RuCo8 (#139) was studied in SevenNet-l3i5 (machine-learned potential), where its minimum optical phonon frequency ω_min at the Γ point (imaginary modes negative) equals 120.8 1/cm.
Within PBEsol, Cs2InH4F (#123) is found to have a minimum optical phonon frequency ω_min at the Γ point (imaginary modes negative) of 42.19 1/cm, an optical absorption threshold at 10 per micron of 3.748 eV, an optical reflectivity at a wavelength of 589 nm of 10.02 %, an optical constant n at 589 nm of 1.926, an extinction coefficient at 589 nm of 0.016 and an optical constant n at 193 nm of 1.482.
Within EAM (force field), Ti2CuAl (#47) (remark: doubtful: it relaxed to a cell whose proportions differ from the given one's by over 8%) is found to have a minimum optical phonon frequency ω_min at the Γ point (imaginary modes negative) of 55.01 1/cm.
CrRu2ZnN (#123) was studied in r2SCAN, where its minimum optical phonon frequency ω_min at the Γ point (imaginary modes negative) equals 37.56 1/cm.
Within PET-MAD-S 1.6 (machine-learned potential), Sc2Au2Ag3 (C2/m) is found to have a minimum optical phonon frequency ω_min at the Γ point (imaginary modes negative) of 66.58 1/cm.
Within PET-OMat-S (machine-learned potential), Ge4SnSe2Te3 (#166) is found to have a minimum optical phonon frequency ω_min at the Γ point (imaginary modes negative) of -88.20 1/cm.
Within GFN1-xTB (tight binding), HgCu8 (I4/mmm) is found to have a minimum optical phonon frequency ω_min at the Γ point (imaginary modes negative) of 21.18 1/cm.
VNi6Ge6 (#191) was studied in MACE-MPA-0 (machine-learned potential), where its minimum optical phonon frequency ω_min at the Γ point (imaginary modes negative) equals -45.76 1/cm.
Y3NbO7 (#62) was studied in r2SCAN, where its minimum optical phonon frequency ω_min at the Γ point (imaginary modes negative) equals 30.15 1/cm, its mean high-frequency relative permittivity equals 4.395 and its directionally averaged long-wavelength refractive index equals 2.096.
YScCS (P63mc) was studied in PBEsol, where its minimum optical phonon frequency ω_min at the Γ point (imaginary modes negative) equals 83.12 1/cm.
Within PBEsol, TiTaGe2Si2 (#22) is found to have a minimum optical phonon frequency ω_min at the Γ point (imaginary modes negative) of 110.4 1/cm.
Within PET-OMat-S (machine-learned potential), Mn3Fe2Pd (#156) (remark: not the ground state) is found to have a minimum optical phonon frequency ω_min at the Γ point (imaginary modes negative) of 73.26 1/cm.
Mo3CrN4 (#166) was studied in SevenNet-l3i5 (machine-learned potential), where its minimum optical phonon frequency ω_min at the Γ point (imaginary modes negative) equals -221.7 1/cm.
C4Te6 (#14) was studied in rVV10, where its minimum optical phonon frequency ω_min at the Γ point (imaginary modes negative) equals 27.05 1/cm.
Fe4MnPdPt4Ni2 (#99) was studied in PET-OMat-S (machine-learned potential), where its minimum optical phonon frequency ω_min at the Γ point (imaginary modes negative) equals 36.41 1/cm.
Within MACE-MPA-0 (machine-learned potential), Hg4BeSe2Te3 (#160) is found to have a minimum optical phonon frequency ω_min at the Γ point (imaginary modes negative) of 18.77 1/cm.
Within PET-OMAD-S (machine-learned potential), Sn3SiC (#46) is found to have a minimum optical phonon frequency ω_min at the Γ point (imaginary modes negative) of 14.09 1/cm.
scheelite-type potassium tetraoxotechnetate(VII) (#88) (+1.6% biaxial strain in the (001) plane, other dimensions held) was studied in PBEsol, where its minimum optical phonon frequency ω_min at the Γ point (imaginary modes negative) equals 62.73 1/cm, its mean high-frequency relative permittivity equals 2.747, its directionally averaged long-wavelength refractive index equals 1.657 and its extraordinary minus ordinary refractive index equals 0.044.
Sc3Au4 (#139) was studied in PBEsol, where its minimum optical phonon frequency ω_min at the Γ point (imaginary modes negative) equals 58.27 1/cm.
Cs2NaBi (P63/mmc) was studied in LDA, where its minimum optical phonon frequency ω_min at the Γ point (imaginary modes negative) equals 29.86 1/cm.
WRh2Al3 (#123) was studied in PET-OMat-S (machine-learned potential), where its minimum optical phonon frequency ω_min at the Γ point (imaginary modes negative) equals 99.32 1/cm.
Within PBEsol+SOC, MgTaRh2 (#123) (remark: doubtful: it relaxed to a cell whose proportions differ from the given one's by over 8%) is found to have a minimum optical phonon frequency ω_min at the Γ point (imaginary modes negative) of 126.8 1/cm.
Within MACE-MPA-0 (machine-learned potential), Lu2SbO2 (#139) is found to have a minimum optical phonon frequency ω_min at the Γ point (imaginary modes negative) of 32.74 1/cm.
Within SevenNet-0 (machine-learned potential), K2MnFCl4 (#123) is found to have a minimum optical phonon frequency ω_min at the Γ point (imaginary modes negative) of 74.27 1/cm.